Calculated properties

Within LDA, Cr<sub>3</sub>SnO<sub>8</sub> (#12) (ε<sub>biax</sub> = +1.5% in the (001) plane) is found to have a longest distance from Cr to its first shell of neighbours of 1.947 Å and a strain normal to the (001) plane of -1.927 %.

KCr<sub>3</sub>O<sub>8</sub> (#12) (-1% uniaxial strain parallel to [001]) was studied in PBEsol, where its longest distance from Cr to its first shell of neighbours equals 1.919 Å and its mean transverse strain equals 0.199 %.

Within PBEsol, Zr<sub>2</sub>Ti<sub>2</sub>CrN<sub>5</sub> (#71) (+4.5% uniaxial strain parallel to [100]) is found to have a longest distance from Cr to its first shell of neighbours of 2.181 Å and a mean transverse strain of -1.071 %.

CrPd<sub>3</sub>Co<sub>2</sub>O<sub>6</sub> (#12) (ε<sub>biax</sub> = -1.5% in the (001) plane) was studied in PBEsol, where its longest distance from Cr to its first shell of neighbours equals 1.927 Å and its strain normal to the (001) plane equals 0.877 %.